DFT results

H-covered Si0.5Ge0.5(100)-(2×1) in which both atoms of every dimer carry one H each, reaction Ge-H* + AsH3 → Ge-AsH2* + H2, supercell area 1.22 nm², p_gas = 10 Pa / transition-state theory on ωB97M-V//r2SCAN+rVV10 (remark: r2SCAN+rVV10 missed its lab check on sticking probabilities; one random arrangement of the alloy; with estimated vibrations) / base-10 logarithm of the per-site net rate in s⁻¹ at 150 °C, assuming no competing reactions -23.5 / base-10 logarithm of the per-site net rate in s⁻¹ at 250 °C, assuming no competing reactions -18.6 / base-10 logarithm of the per-site net rate in s⁻¹ at 350 °C, assuming no competing reactions -15.3 / base-10 logarithm of the per-site net rate in s⁻¹ at 450 °C, assuming no competing reactions -12.9
amorphous SiO2 with 4.1 Si-CH3 groups/nm², Al atom (bonded to O and 2 C, and to O of the surface) of intact adsorbed AlMe2(OiPr), surface concentration Γ = 0.69 nm⁻² / r2SCAN ΔSCF on r2SCAN+rVV10 geometries (remark: not checked against measurements; one small patch, and a learned potential made the glass) / Al 2p3/2 core-level shift relative to Al bonded to O and 2 C in gas-phase AlMe2(OiPr) -0.90 eV / initial-state part of the Al 2p3/2 shift (relative to Al bonded to O and 2 C in gaseous AlMe2(OiPr)) 0.02 eV / final-state (screening) part of the Al 2p3/2 shift (relative to Al bonded to O and 2 C in gaseous AlMe2(OiPr)) -0.92 eV